Simulation summary

According to r²SCAN, Lu$_2$Ni$_3$Si$_5$ [Ibam] (r2SCAN structure, axes c < a < b) has a ρ₀λ product along a (constant mean free path approximation) of 32.4 ×10⁻¹⁶ Ω m², a ρ₀λ product along b (constant mean free path approximation) of 21.5 ×10⁻¹⁶ Ω m², a ρλ along the c axis at constant λ of 19.1 ×10⁻¹⁶ Ω m² and a constant-mean-free-path ρλ (harmonic mean over the three principal axes) of 23.1 ×10⁻¹⁶ Ω m².
According to HSE06 ΔSCF on r2SCAN+rVV10 geometries, an O atom (in ClMoO2; bonded to Mo, and to Hf of the surface; O-Mo 1.76 Å, O-surface Hf 2.29 Å) of the adsorbed product of the step MoO2Cl2 → MoO2Cl* + Cl* on pristine monoclinic HfO$_2$($\bar{1}$11) (coverage 0.76 per nm²) (remark: not checked against measurements; the product may have lower forms) has a ΔBE(O 1s) vs. O bonded to Mo in MoO$_2$Cl$_2$(g) of -1.83 eV.
According to r2SCAN on r2SCAN+rVV10 geometries, an S atom (bonded to H and C, and to 2 Ru of the surface) of intact adsorbed PhSH on bare (0001)-oriented ruthenium surface (coverage 0.99 per nm²) (remark: at best metastable, as a reacted form is lower) has a Bader charge on S in the ground state of -0.02 e, a Bader charge of S with the core hole (hole charge included) of -0.21 e and a Bader electron gain ΔN of the adsorbate in response to core ionization (overestimates the transferred charge) of 0.87.
At the GGA-PBEsol level, the band of the scissor of CH2 bonded to C and N (mixed with the antisymmetric deformation of CH3 bonded to C; 2 modes per cell) at the reacting site after the step O-H* + O-Hf(NEtMe)3* → (O)2Hf(NEtMe)2* + HNEtMe (earlier: Hf(NEtMe)4 binds at O-H and loses NEtMe as HNEtMe) on a-SiO$_2$ surface at a coverage of 4.1 OH/nm² (1.5 nm² cell) (remark: not checked against measurements; one small patch, and a learned potential made the glass; the product may have lower forms; rough, from few k-points) shows an I$_{IR}$ per cell (in-plane, x + y) of 1.3 km/mol.
According to LAK on r2SCAN geometries, an In atom (neighbours O at 2.11, 2.12, 2.16, 2.16 and 2.21 Å; nearest metal Zn at 3.12 Å; 3.65 Å from the defect) at an O vacancy holding one H (charge 0; as H on metal; the missing O was bonded to 3 In and 1 Ga; nearest metals Ga at 2.2 Å, In at 2.4 Å, In at 2.5 Å, In at 2.6 Å and Zn at 3.1 Å) in amorphous In-Ga-Zn-O (In:Ga:Zn = 1:2:1) (remark: a learned potential made the glass; it may ionize in a larger cell; this form is never the stable one in HSE06) has a local s spin magnetization inside the PAW sphere of 0.002 electrons, a p-projected spin density integrated over the atomic PAW sphere of 0.000 electrons and a d-orbital spin population in the atom's PAW sphere of 0.000 electrons.
According to DD-PBE0 on r2SCAN geometries, an extra zinc atom in phosphosilicate glass with a 1:8 P-to-Si ratio (charge 0, mean over cells' lowest sites) (remark: not checked against measurements; the glass is a bond-switching model) has a solution energy relative to a free Zn atom of -0.12 eV.
According to vdW-DF2, OH adsorbed on TiN(111) with a full monolayer of O at the next N lattice sites and 1/3 ML H bonded to the O (coverage 1.08 per nm², intact) (remark: an idealized termination; at best metastable, as a reacted form is lower in r2SCAN+rVV10; a bond of the surface opens) has a length of the shortest adsorbate-to-surface O-Ti bond of 1.85 Å.
According to PBE0-D3(BJ), gaseous RhH(PF3)4 has a Rh-H bond length (central atom to ligand) of 1.593 Å, a shortest Rh–P bond distance between the central atom and a ligand of 2.211 Å, a longest Rh–P distance from central atom to ligand of 2.226 Å, a central Rh atomic charge from intrinsic atomic orbitals of 0.00 e and a central-atom Rh charge from Bader charge analysis of -0.19 e.
According to DFT-LDA, zinc blende Al0.67Sc0.33N with Mg on 8.33% of the cation sites and Hf on 8.33% of the cation sites (stress-free, one quasi-random Al24Sc16Hf4Mg4N48 cell) (remark: not checked against measurements) has a cell length a of 4.568 Å.
At the harmonic transition-state theory on optB88-vdW//rev-vdW-DF2 level, the reaction CH3CHO* → CH3CO* + H* on W(110) (remark: the same calculation in rev-vdW-DF2 missed its lab check on barriers) shows a base-10 logarithm of the forward reaction rate constant in s⁻¹ at 200 °C of 11.5, a base-10 logarithm of the forward reaction rate constant in s⁻¹ at 300 °C of 11.9, a base-10 logarithm of the forward reaction rate constant in s⁻¹ at 400 °C of 12.1, a common logarithm of the rate constant of the back reaction in s⁻¹ per site, at 300 °C and unit coverages of 5.0 and a log10 of the reactive sticking coefficient at 300 °C of 0.0.
According to r²SCAN, Co at the Σ17 (410)[001] symmetric tilt grain boundary in fcc Cu (one solute atom per 0.79 nm²) (remark: not checked against measurements) has a free-surface segregation energy, ΔE$_{seg}$^FS, relative to substitutional solute in bulk Cu, with the solute where cleavage leaves it (negative = segregation favored) of 0.10 eV.
According to DFT-LDA, polar orthorhombic (Pca21) ZrO2 with La on 6.25% of the cation sites and Mo on 3.12% of the cation sites (stress-free, one quasi-random Zr29La2MoO64 cell, single domain, axis 1 the long one and 3 along the polarization as counted from fluorite) (remark: not checked against measurements) has a C11 of 355 GPa, a C22 of 373 GPa, a C33 of 348 GPa, a C23 of 131 GPa, a C13 of 119 GPa and a C12 of 151 GPa.
According to BEEF-vdW on rev-vdW-DF2 geometries, an ordered monolayer of the carboxylic acid C12H24O2 (R-COOH → RCOO* + ½ H2, R = undecyl) on bare (0001)-oriented cobalt surface (4.76 molecules per nm², 1 per cell) (remark: this kind of calculation missed its lab check; such changes were mostly too negative) has a work function difference (coated minus uncoated) of -1.30 eV.
At the ωB97M-V//ωB97X-D3(BJ) level, the gas-phase dissociative ionization e⁻ + dmbd → CH3C(CH2)C(CH2)2 + H⁺ + 2 e⁻ (parent molecule: 2,3-dimethyl-1,3-butadiene) shows a thermochemical threshold E$_{th}$(0 K) of 17.28 eV.
According to HSE06 on r2SCAN geometries, an O atom (bonded to 2 In and 1 Ga at 1.89 to 2.21 Å) in low-density amorphous structure of InGaZnO$_4$ at 5.24 grams per cubic centimetre (defect-free, quenched sample 2) (remark: such values missed their lab check; a learned potential made the glass) has a C_Q (e²qQ/h) of ¹⁷O of 6.59 MHz.
At the ωB97M-V//PBE0-D3(BJ) level, the gas-phase reaction Sc(OEt)3 + NH3 → Sc(NH2)(OEt)2 + EtOH (remark: not checked against measurements) shows a heat of reaction at 298 K (ΔH, negative if exothermic) of 71.8 kJ/mol, a G(products) − G(reactants) at 298 K and 1 bar of 73 kJ/mol, a G(products) − G(reactants) at 500 K and 1 bar of 71 kJ/mol and a G(products) − G(reactants) at 700 K and 1 bar of 69 kJ/mol.
According to optB88-vdW//rev-vdW-DF2, AlHCl$_2$* on Al-terminated θ-CuAl$_2$(001) (remark: the same calculation in rev-vdW-DF2 missed its lab check on binding energies) has a free energy of adsorption with harmonic vibrational contributions at 200 °C and 10 Pa of -0.48 eV, a free energy of adsorption with harmonic vibrational contributions at 300 °C and 10 Pa of -0.22 eV and a free energy of adsorption with harmonic vibrational contributions at 400 °C and 10 Pa of 0.03 eV.
According to unimolecular rate theory on r2SCAN-D4//PBE0-D3(BJ), gaseous Al(C2H5)2F (10 Pa in 100 Pa of N2) (remark: the same calculation in ωB97M-V missed its lab check on main-group rates) has a common logarithm of the total one-step unimolecular decomposition rate constant, in s⁻¹, at 100 °C of -5.3, a common logarithm of the total one-step unimolecular decomposition rate constant, in s⁻¹, at 200 °C of -1.5, a common logarithm of the total one-step unimolecular decomposition rate constant, in s⁻¹, at 300 °C of 1.0, a common logarithm of the total one-step unimolecular decomposition rate constant, in s⁻¹, at 400 °C of 2.8 and a T at which k$_{uni}$,tot = 0.01 s⁻¹ (one-step decomposition) of 185 °C.
At the DLPNO-CCSD(T)/CBS//B3LYP-D4 plus ωB97M-V/SMD solvation with no outer waters level, the aqueous equilibrium [Al(H2O)6]³⁺ + C2H6O2 ⇌ [Al(C2H6O2)(H2O)5]³⁺ + H2O (ligand, in any protonation state: ethylene glycol) (remark: the same calculation in ωB97M-V/SMD missed its lab check; the method's mean absolute error on like measurements is 9.5 log units) shows a decadic logarithm of the complexation constant at 25 °C of 0.8.
According to r2SCAN+rVV10, lutetium substituting for aluminum at the 180-degree domain wall on (21$\bar{3}$0) in wurtzite AlN (an IDB* with a kink every 2½ cells, whose step moves those kinks, charge 0, one defect per 82 Å² of wall) (remark: not checked against measurements) has a migration barrier for the domain-wall step through the defect, easier direction of 0.822 eV, an energy barrier for the domain wall to step through the defect in the harder direction of 0.845 eV, a largest overall uphill energy for the domain wall to get past the defect, easier of the two directions of 1.135 eV, an E$_a$ for domain-wall motion past the defect (overall, hard direction) of 1.154 eV and an activation energy for motion of an equal area of pristine domain wall of 1.025 eV.
According to RPBE//rev-vdW-DF2, the reaction TiCl4* → TiCl3* + Cl* on Si-terminated TiSi(210) (axes b < c < a) (remark: this method puts whole depositions too far uphill) has a ΔE$_r$ (each adsorbed species calculated separately) of -0.27 eV.
At the transition-state theory on r2SCAN+rVV10 level, the reaction [C5H4N]* + Hf(NMe2)4 → NMe2* + [C5H4N]Hf(NMe2)3* (Hf(NMe2)4 = tetrakis(dimethylamido)hafnium) at a full inhibitor layer of pyridine (bound by pyridine → C5H4N* + ½ H2; 4.6 per nm²), less one molecule per cell, on Mo (110), bare (1.54 nm² cell, gas at 10 Pa) (remark: not checked against measurements; from a constrained structure, not a true saddle; the product can fall back, so it assumes a further step that takes 1 s; with estimated vibrations) shows a log10 of net reaction events per site per second at 150 °C, disregarding competing reactions of -12.9, a log10 of net reaction events per site per second at 250 °C, disregarding competing reactions of -13.0 and a log10 of net reaction events per site per second at 350 °C, disregarding competing reactions of -13.9.
At the RPBE on rescaled rev-vdW-DF2 geometries level, a single Mo-for-Co substitution 3.8 Å under the terminating Si plane of CoSi$_2$(111) (remark: the same calculation in rev-vdW-DF2 missed its lab check on pure metals; the thin clean slab is slightly more stable with its upper planes slid; a whole plane shifted sideways, so it may depend on the slab's size) shows a substitution energy of Mo for Co relative to solid Mo and ferromagnetic bulk Co of 2.10 eV.
According to rev-vdW-DF2, the reaction Ni(CO)4* → Ni(CO)3* + CO* on Al/Ni-terminated NiAl(110) precovered with 4.3 CO per nm² (0.94 nm² cell) (remark: this method missed its lab check on clean surfaces' barriers; an adsorbed state may be short-lived; it may split as it lands) has an E$_a$ from the adsorbed reactant of 0.12 eV.